DFT results

* CsCuS in Cmcm, (100)-oriented surface, 7.9 Å film: optPBE-vdW electron affinity (EA) 2.98 eV
* Hf5S7Se3 in Cm, 2D sheet, 2 layers: rVV10 electron affinity (EA) 5.19 eV
* CaP3 in C2/m, (100)-oriented surface, 7.9 Å film: HSE12s electron affinity (EA) 3.93 eV
* Cd2SeTe in Cm, (010)-oriented surface, 11.1 Å film: HISS electron affinity (EA) 3.83 eV
* Pb4SnSe2Te3 in Cm, (010)-oriented surface, 6.7 Å film: r2SCAN+rVV10 electron affinity (EA) 4.01 eV
* AgZnVO4, slab model of the (100) surface, about 8 Å thick: OFR2 electron affinity (EA) 4.60 eV
* ZnCN2 in I-42d, (110)-oriented surface, 12.4 Å film: r²SCAN electron affinity (EA) 2.83 eV
* SnSe3 in P21/m, (100)-oriented surface, 5.6 Å film: rev-vdW-DF2 electron affinity (EA) 4.42 eV
* Mg2Cd3Te5 in I-4m2, (100)-oriented surface, 4.6 Å film: GGA-PBEsol electron affinity (EA) 3.39 eV
* BaAsF in C2/m, (010)-oriented surface, 8.9 Å film: HSE06 electron affinity (EA) 1.96 eV
* Ga5PSb4 in Imm2, (100) surface, 8.5 Å film: sX-LDA electron affinity (EA) 4.07 eV
* HfZrTi2Se8 in C2/m, sheet, 1 layer: r2SCAN+rVV10 electron affinity (EA) 5.42 eV
* HfP2O6F2 in P-3m1, 2D sheet, 3 layers: MGGAC electron affinity (EA) 2.83 eV
* Na3SmBr6 in R-3, (11-20)-oriented surface, 3.7 Å film: HSE06 (remark: doubtful: this k-mesh is coarse for a metal) electron affinity (EA) 4.93 eV
* Cd5S3Te2 in Imm2, (100)-oriented surface, 4.3 Å film: HISS electron affinity (EA) 3.28 eV
* In3Ga2As2Sb3 in I-4m2, (100)-oriented surface, 8.7 Å film: r²SCAN electron affinity (EA) 4.11 eV